[HSE] an O vacancy near the interface of amorphous La2O3 on amorphous SiO2, 6.0 Å into the amorphous SiO2 from interface 1, at a site bonded to 2 Si (remark: one site in one model; one charge is only metastable; this method missed its lab check; includes rebonding): Franck–Condon (vertical) transition level from charge +1 to 0, above Ev of a-La2O3 = 3.66 eV, Franck-Condon shift in the final state of the +1 → 0 charge transition = 3.72 eV, configuration coordinate displacement ΔQ for the +1/0 transition = 10.2 amu^½ Å